Simulation summary

Formula & Space group & Theory & Result \\
\hline
ErPrK$_{2}$S$_{4}$ & P2/m, monoclinic & r2SCAN+rVV10 shifted to the HSE06 gap & refractive index at 589 nm (perpendicular to the ab plane) 2.18; refractive index at 589 nm (along b) 2.32; refractive index at 589 nm (along a) 2.33 \\
Bi$_{2}$Co$_{2}$TaSc & Pmn2$_{1}$, orthorhombic & r2SCAN shifted to the HSE06 gap & refractive index at 589 nm (along a) 5.87; refractive index at 589 nm (along b) 6.12; refractive index at 589 nm (along c) 5.73 \\